- PbS (lead sulfide) (P63/mmc, hexagonal), Sn substituting for Pb (Sn_Pb), site fraction 1/18: r2SCAN substitution energy E_sub 0.62 eV
- rhombohedral BaBiO3, Sr substituting for Bi (Sr_Bi) (site 2 of 2), site fraction 1/8: LDA (remark: doubtful: it includes the strain energy of another functional's geometry) substitution energy E_sub -3.21 eV
- Hf3TaAl2C2 (P3m1), Y substituting for Hf (site 2 of 3), 1 in 12: r2SCAN substitution energy E_sub 1.37 eV
- Sc4Rh2PtGa intermetallic (R-3m, rhombohedral), Al substituting for Ga (Al_Ga), site fraction 1/4: SG4 (remark: doubtful: it includes the strain energy of another functional's geometry) substitution energy E_sub 0.44 eV
- La2PtAuZn4 intermetallic (Amm2, orthorhombic), Cu substituting for Pt (Cu_Pt), site fraction 1/4: MS-PBEl (remark: doubtful: it includes the strain energy of another functional's geometry) substitution energy E_sub 1.61 eV
- GeSe2 (Fdd2), Re substituting for Ge (site 1 of 2), 1 in 12: PBEsol substitution energy E_sub 1.10 eV
- MgMo2O5 (Cmcm), Cl substituting for O (next to 1 Mg and 3 Mo), 1 in 30: PBEsol (remark: doubtful: the cells may differ in a second way, such as a distortion that only some of them made, so their differences needn't come from the stated change) substitution energy E_sub 2.93 eV
- AsS (C2/m), Sb substituting for S, 1 in 24: rVV10 substitution energy E_sub 0.66 eV